DFT results

formula	symmetry	case	method	result
Ta2V3Ge	P6_3/mmc, no. 194	(10-12) facet	r²SCAN	surface formation energy 2.8 J m⁻²
Mg5Te4Se	P3m1, no. 156	-	r²SCAN+rVV10	density 3.71 g/cm^3; energy above the convex hull of competing phases 19 meV per atom; energy of cohesion 3.28 eV/atom
Ba3CuGa2	C2/c, no. 15	(131) facet	PBEsol	E_vac − E_F 2.7 eV
La4Pt3Ga	Pmm2	start: r²SCAN	G0W0 from r²SCAN	quasiparticle renormalization factor Z at E_F from G₀W₀ on top of r²SCAN 0.71; band narrowing at E_F from r2SCAN to G0W0 -6 %; G0W0 occupied bandwidth (r2SCAN starting point) 7.25 eV